Calculated properties

When Sn$_{4}$OSe$_{3}$ [Pmn2$_{1}$] is calculated with r²SCAN+rVV10, averaged at 300 K, the avg. m$_{h}$* is 0.17 m_0.

When MnInAsSe [R3m] is calculated with r2SCAN, the electron band mass is 0.12 m_0.

When NaTlS$_{2}$O$_{6}$ [R3m] is calculated with r2SCAN, the maximum zone-center phonon frequency without the nonanalytic correction is 1233 cm-1, the wavenumber of the most intense Raman band in the 120–400 cm⁻¹ region is 269 cm-1, the Raman efficiency of the most intense line between 120 and 400 cm⁻¹ is 107.1 10⁻⁹ per cm and steradian, the total Raman efficiency S$_{tot}$ in the 120–400 cm⁻¹ window without LO lines is 157.8 10⁻⁹ per cm and steradian and the integrated intensity of the strongest Raman peak between 120 and 400 cm⁻¹ relative to the whole spectrum is 20 %.

When Ca$_{4}$GeSeS$_{4}$ [I4] is calculated with HSE06, the volume per atom is 23 A^3/atom.

We ran r2SCAN on skutterudite cobalt triphosphide and found that its net magnetization is 0.0 μB per atom.

When Na$_{2}$CdSiO$_{4}$ [I$\bar{4}$2m] is calculated with r2SCAN, the calculated density is 3.86 g/cm^3, the decomposition energy (negative if stable) is 45 meV per atom and the cohesive energy is 4.58 eV per atom.

When Li3Br3(ClO2)2 [C2] is calculated with PBEsol, on the structure from r²SCAN+rVV10, of the electrons alone, at long wavelengths, the refractive index n (PBEsol) is 1.790 and the PBEsol birefringence is 0.523.

When KBa$_{2}$Pt$_{3}$Sb$_{3}$ [P6$_{3}$/mcm] is calculated with r²SCAN+rVV10, the transport spin polarization (negative if minority spins dominate) is 0.0 %, the v$_{F}$ (rms) is 3.49 10⁵ m/s, the lowest plasma frequency ω$_{p}$ along any direction is 1.02 eV, the resistivity–MFP product is 16.8 10⁻¹⁶ Ω m², the ρ$_{0λ}$ along the optimal transport axis is 11.7 10⁻¹⁶ Ω m² and the ρλ along the worst axis is 121.4 10⁻¹⁶ Ω m².

When ScZrS$_{2}$ [P6$_{3}$/mmc] is calculated with r2SCAN, the E$_{form}$ is -1.9 eV per atom.

When Cd$_{2}$Cl$_{3}$ [C2/m] is calculated with HSE06, the calculated E$_{g}$^dir is 3.58 eV.

When YCd$_{2}$In [P4/mmm] is calculated with r2SCAN, the electron-phonon resistivity at 300 K is 20 μΩ cm.

When Mg2Ir5ZnB2 [P4/mbm] is calculated with r2SCAN, the volume per atom is 13 A^3/atom.